Calculated properties

| Crystal | Case | Theory | Remark | Oxygen-17 hyperfine interaction tensor eigenvalue closest to zero [MHz] | Intermediate-magnitude principal value of the ¹⁷O hyperfine tensor [MHz] | Largest-magnitude principal value of the ¹⁷O hyperfine tensor [MHz] | Core spin-polarisation contribution to A_iso(¹⁷O) [MHz] |
|---|---|---|---|---|---|---|---|
| alpha-aluminum oxide | interstitial Ir, charge -2, spin 1/2, about C1 symmetry, nucleus: O with 4 Al at 1.81 to 2.14 Å, 4.48 Å from the atom with the most spin | HSE06 | a lower, rearranged state exists | -8.17 | -8.25 | -14.7 | 1.50 |